DFT (PBEsol) run on LiAgBiNbO6 in R3 (remark: doubtful: the cell and its end members may not have kept one structure) finished: mixing energy relative to Li2BiNbO6 and Ag2BiNbO6 in the R3 structure = 16.45 meV/atom